{"formula": "surface reaction N2O_ads → NO_ads + N_ads on Mo(110) with 10.7 × 10¹⁴ cm⁻² of preadsorbed O", "case": "A = 1.12 nm²", "xc": "RPBE//rev-vdW-DF2", "remark": "the layer rearranges into a higher form than its reference, and a lower one may exist; the layer has a lower arrangement that the search missed; the barrier may be far too high, as the path may not begin at the reactant's lowest pose; the barrier may be far too high, as the top wasn't joined to the reactant; no saddle, as the path falls straight to the products", "energy of the proposed path's top above the separately adsorbed products [eV]": 2.61}